BNiO4Zn in Pnma was studied in r2SCAN+U, where its ΔE_f equals -1.82 eV atom⁻¹.
Within r2SCAN+U, AlCu3Fe8O16 in P-4m2 is found to have a ΔE_f of -1.58 eV atom⁻¹.
ScHf(CN2)2N in C2/m was studied in r2SCAN+rVV10, where its ΔE_f equals -1.06 eV atom⁻¹.
Fe2O6U in P-31m was studied in r2SCAN+U, where its ΔE_f equals -2.40 eV atom⁻¹.